Crystal; Case; Theory; Remark; Result
gaseous MoF3(NH2); name: amidotrifluoromolybdenum; ωB97X-D3(BJ); -; "net atomic charge of molybdenum in the Hirshfeld scheme 0.91 e; least positive Hirshfeld partial charge among the fluorine atoms -0.28 e; highest Hirshfeld charge on any F atom -0.27 e; Hirshfeld charge of the amido ligand -0.09 e; unpaired spin population on molybdenum from Hirshfeld analysis 1.63; lowest spin population on an individual fluorine atom from Hirshfeld analysis 0.07"
reaction N2* → 2 N* on Ru/Si-terminated CsCl-type RuSi(110); -; harmonic transition-state theory on RPBE//rev-vdW-DF2; a much lower path may exist; "log₁₀ of the forward rate constant k_f (s⁻¹) at 200 °C -20.4; log₁₀ of the forward rate constant k_f (s⁻¹) at 300 °C -14.8; log₁₀ of the forward rate constant k_f (s⁻¹) at 400 °C -10.9; log10 of the reverse rate constant in s⁻¹ at 300 °C, per site at unit coverages -4.5; log10 of the reaction probability per incident gas molecule at 300 °C -29.4"